## α-cristobalite SiO2(101) with 4.9 Si-H per nm², etch step (*O)3SiH + HF(g) + NH3(g) → (*O)2SiHF + *OH + NH3(g) (HF breaking the Si-O back bond, with NH3 as the proton's relay), 1.63 nm² supercell
r2SCAN+rVV10 results
remark: the saddle covers only a later part of the step
difference in outward supercell dipole between the transition state and the starting surface (TS minus surface): 0.34 e Å

## surface-bound CHC on the mixed N/Ti-terminated (100) plane of TiN, 1.07 nm² surface supercell
RPBE//rev-vdW-DF2 results
remark: not checked against measurements; at best metastable in rev-vdW-DF2; a forced packing, past saturation
adsorbate formation energy averaged over the layer, 11.2 nm⁻², with chemical potentials set by CH<sub>4</sub>(g) and H<sub>2</sub>(g): 5.56 eV

## Cu [Fm-3m], free-standing 1.39 nm thick (110) film, 11 atomic layers, 300 K, current along [1-10]
PBEsol on rescaled r2SCAN geometries results
remark: not checked against measurements
width-normalized ballistic conductance: 21.3 G₀/nm
conductance per unit cross-section in the ballistic limit: 1.19 ×10¹⁵ S/m²
area-normalized ballistic conductance relative to bulk: 1.01
bulk-normalized conductivity (CRTA, same τ as bulk): 0.985

## BF* + H* → HF* + B* on Ir(211)
RPBE//rev-vdW-DF2 results
remark: not checked against measurements
ΔE of reaction with adsorbates at infinite separation: 1.71 eV

## (111)-oriented silicon with hydrogen surface termination outside the reaction site, band of the Si-P stretch of PH2 bonded to Si (mixed with the motion of the slab's own bonds; one mode per cell) at the reacting site after the step PH3(g) → PH2* + H* (at two neighbouring top atoms (bare Si and bare Si)), 1.2 nm² supercell
DFT-PBEsol results
remark: not checked against measurements; the product may have lower forms
I<sub>IR</sub> per cell (E ⊥ surface): 1.7 km/mol

## two-HF pathway for Si–Ge cleavage in the Si(GeH<sub>3</sub>)(OH)<sub>2</sub>-GeH<sub>3</sub> model of SiGe in aqueous solution, microsolvated by 3 additional H2O, c(preassociated etchant) = 1 mol/L, associative path
LC-ωPBE-D3(BJ)/SMD//B3LYP-D4 results
remark: this method missed its lab check
ΔG(separated reactants → product complex) at 25 °C: -85.3 kJ/mol

## Ge-substituted anatase TiO<sub>2</sub> (3 Ge on Ti sites per 8 formula units), disorder modeled by one quasirandom supercell at zero stress
r2SCAN+rVV10 results
remark: this method missed its lab check; these methods wrongly put other TiO2 phases below rutile
energy with the rutile phase taken as zero: 82.0 meV per formula unit

## β-Ga2O3 [C2/m], interstitial Ga, charge +2, spin 1/2, about Cs symmetry, nucleus: O with 3 Ga at 1.84 to 1.94 Å, 4.53 Å from the atom with the most spin, mean of 2 alike
r2SCAN on HSE06 geometries results
remark: this charge is never the stable one; in a test radical the isotropic part was over 25% off the all-electron value
Fermi contact hyperfine coupling a<sub>iso</sub> of ¹⁷O: -5.43 MHz
anisotropic part b of the ¹⁷O hyperfine interaction (A∥ = a<sub>iso</sub> + 2b): -0.30 MHz

## amorphous AlF3, reaction Al(Me2amd)* + F* + H(Me2amd)(g) → Al(Me2amd)2* + HF(g) (Me2amd = N,N'-dimethylacetamidinate) at a top Al atom (originally bonded to 5 F), 1.39 nm² cell
r2SCAN+rVV10 results
remark: not checked against measurements; one site of one small amorphous model
reaction energy of ligand uptake: 0.00 eV

## scission of the Si-N bond of Si(OH)<sub>2</sub>F-NHSiH<sub>3</sub> (a Si3N4 model cluster) by OH⁻ in aqueous solution, with 3 extra explicit water molecules and 1 M etchant, via an associative route
r2SCAN-D4/SMD//B3LYP-D4 results
remark: this method missed its lab check; in ωB97M-V/SMD it lies below a neighboring minimum, so is no barrier from that side
G(TS3, H transfer) − G(isolated reactants) at 25 °C: 2.9 kJ/mol

## hydroxylated α-Al2O3(0001), with 15.3 bridging OH per nm², reaction O-H* + Hf(OMe)4 → O-Hf(OMe)3* + MeOH (first ligand exchange), 1.37 nm² cell
r2SCAN+rVV10 results
remark: not checked against measurements
adsorption energy before reaction, E(adsorbed) − E(separated): -2.06 eV
reaction energy from separated reactants to separated products: -1.54 eV
E<sub>rxn</sub> at the most stable site found (separated products vs. separated reactants): -1.65 eV
E(adsorbed products) − E(separated reactants), before desorption: -2.33 eV
product desorption energy: 0.80 eV

## gas-phase dissociation SiF4(thf) → SiF4 + THF, thf: tetrahydrofuran
B2GP-PLYP-D3(BJ)//ωB97X-D3(BJ) results
remark: not checked against measurements
bond dissociation energy at 0 K: 0.23 eV

## Hg3NbF6 [P-31m], r2SCAN structure
PBEsol + Boltzmann transport with a constant relaxation time results
remark: the same calculation in r2SCAN missed its lab check on Hall coefficients for a constant mean free path; without dispersion, so weakly bound layers or chains may lie too far apart; the mean Hall coefficient's sign depends on the scattering that is assumed; may not be converged; so anisotropic that a polycrystal's value can lie far from the mean; numerically unsure, as it hardly conducts in one direction
normal Hall coefficient at 295 K (low field along a, negative for n-type conduction): 2.10 ×10⁻¹⁰ m³/C
ordinary weak-field Hall coefficient at 295 K with the field along the c axis (negative for electron-like carriers): -2.13 ×10⁻¹⁰ m³/C
orientation-averaged normal Hall coefficient at 295 K (low field, negative for n-type conduction): 0.688 ×10⁻¹⁰ m³/C

## gaseous Pt(CO)2(SMe2), name: dicarbonyl(dimethyl sulfide)platinum
binary-encounter-Bethe (BEB) theory on Hartree-Fock orbitals with an ωB97M-V threshold results
remark: not checked against measurements; Hartree-Fock's electronic state may differ from DFT's
electron-impact ionization rate constant (Maxwellian EEDF, T<sub>e</sub> = 2 eV): 7e-16 m³/s
electron-impact ionization rate constant (Maxwellian EEDF, T<sub>e</sub> = 3 eV): 4.7e-15 m³/s
electron-impact ionization rate constant (Maxwellian EEDF, T<sub>e</sub> = 5 eV): 2.7e-14 m³/s
electron-impact ionization rate constant (Maxwellian EEDF, T<sub>e</sub> = 10 eV): 1.4e-13 m³/s

## hydroxylated m-HfO<sub>2</sub>(-111) (2.3 terminal OH and 2.3 μ-OH per nm²), band of the antisymmetric deformation of CH3 bonded to N (4 modes per cell) at the reacting site after the step O-H* + SiMe2(NMe2)2 → O-SiMe2(NMe2)* + HNMe2, 1.3 nm² supercell
DFT-PBEsol results
remark: not checked against measurements; the product may have lower forms; rough, from few k-points
total in-plane IR intensity per cell (both components added): 51 km/mol

## amorphous In-Ga-Zn oxide (In:Ga:Zn = 2:1:3), Ga atom (bonded to 4 O at 1.82 to 1.85 Å), defect-free, quenched sample 2
DFT-r2SCAN results
remark: such values missed their lab check; a learned potential made the glass; the sign means little, as η is near 1
⁷¹Ga C_Q: -7.6 MHz
EFG tensor asymmetry: 0.97